Computed values

lithium platinum germanide (Li3Pt4Ge) in Im-3m
functional: r²SCAN
density: 13.95 g/cm³
energy above competing phases: -19 meV/atom
cohesive energy: 4.57 eV/atom
states at Fermi level: 0.13 per eV per atom

RhPTe in P213
functional: r²SCAN
density: 7.79 g/cm³
energy above competing phases: 27 meV/atom
cohesive energy: 4.28 eV/atom